At the HSE06 ΔSCF on r²SCAN+rVV10 geometries level, a surface O atom (bonded to 4 Hf; 2.8 Å below the adsorbate-free surface's top heavy atom) beside reacted SiH(NMe2)3 (split into C4H13N2Si (on Hf and O) and C2H6N (on Hf)) on pristine monoclinic HfO2(001) (adsorption density 0.95 nm⁻²) (remark: its lab check passed, but had no case like this; the surface is metastable, as it has a lower form; other products may be lower) shows a core-level O 1s binding energy (from the vacuum level of the adsorbate-free surface, calibrated to one measured line) of 536.13 eV and a core-level O 1s binding-energy shift (relative to the substrate's own line) of 0.08 eV.
According to PBEsol ΔSCF on r²SCAN+rVV10 geometries, an O atom (in C12H21O5Ti; bonded to 2 O) of the adsorbed product of the step O-Ti(C5Me5)(OMe)2* + O3 → O-Ti(OMe)2(C5Me5O3)* (earlier: Ti(C5Me5)(OMe)3 binds at O-H and loses OMe as MeOH) on hydroxylated α-cristobalite SiO2(101) (single silanols, 4.9 OH/nm²) (adsorption density 0.61 nm⁻²) (remark: its lab check passed, but had no case like this; the product may have lower forms; less sure, as electrons probably drifted into a level that the hole pulls down) has a core-level O 1s binding energy (from the vacuum level of the adsorbate-free surface, calibrated to one measured line) of 540.17 eV and a core-level O 1s binding-energy shift (relative to the substrate's own line) of 2.23 eV.